Computed values

A neutral vacant Pt site (6-fold site) in Sr3Pt7Au2 (C2/m, no. 12) (36-atom cell) was studied in DFT (r2SCAN), where its mean density of states in a window of roughly ±0.4 eV centred on EF equals 0.445 states/eV per atom.
Within DFT (r2SCAN), a neutral vacant In site (next to 2 N) in In3NSb2 (I-4m2, no. 119) (30-atom cell) is found to have a mean density of states in a window of roughly ±0.4 eV centred on EF of 0.263 states/eV per atom.
A neutral vacant La site (next to 3 As, 2 Bi and 1 Sb) in La4As2SbBi (P2/m, no. 10) (32-atom cell) was studied in DFT (r2SCAN), where its mean density of states in a window of roughly ±0.4 eV centred on EF equals 0.373 states/eV per atom.
Cu on the Al site (11-fold site) in delta-Pd2Al3 (5.56% Cu) was studied in hybrid DFT (HSE06), where its mean density of states in a window of roughly ±0.4 eV centred on EF equals 0.230 states/eV per atom.
A neutral vacant Mg site in BaMgCu (P4/nmm, no. 129) (24-atom cell) was studied in WC (remark: doubtful: it relaxed to a cell whose proportions differ from the given one's by over 8%), where its mean density of states in a window of roughly ±0.4 eV centred on EF equals 0.710 states/eV per atom.
Within optB88-vdW, a neutral vacant C site (site 5 of 7) in GeSi7C7Sn (Cm, no. 8) (48-atom cell) is found to have a mean density of states in a window of roughly ±0.4 eV centred on EF of 0.029 states/eV per atom.
Within DFT (LDA), Ni6Ag2SnPb11 (Pm) is found to have a mean density of states in a window of roughly ±0.4 eV centred on EF of 0.522 states/eV per atom.
Neutral Zr on the Co site in ZrNbCo4 (F-43m, no. 216) (24-atom cell) was studied in TM, where its mean density of states in a window of roughly ±0.4 eV centred on EF equals 1.362 states/eV per atom, its electron spin polarization in an energy window around EF equals -12.79 %, its net spin magnetic moment per cell equals 5.45 Bohr magnetons and its largest local magnetic moment (spin contribution) equals 0.716 Bohr magnetons.
Neutral Ga on the Mg site in Ba2Mg2Ga (C2/c, no. 15) (40-atom cell) was studied in DFT (LDA), where its mean density of states in a window of roughly ±0.4 eV centred on EF equals 0.726 states/eV per atom.
A neutral vacant C site (next to 3 Nb and 1 Si) in NbSiC2 (Pmn21, no. 31) (32-atom cell) was studied in OFR2, where its mean density of states in a window of roughly ±0.4 eV centred on EF equals 0.428 states/eV per atom.
A neutral vacant Ti site in Zr2TiGe2 (P4/mbm, no. 127) (30-atom cell) was studied in DFT (r2SCAN), where its mean density of states in a window of roughly ±0.4 eV centred on EF equals 0.725 states/eV per atom.
YbNi4P2 (P42/mnm) was studied in DFT (PBEsol), where its mean density of states in a window of roughly ±0.4 eV centred on EF equals 1.795 states/eV per atom.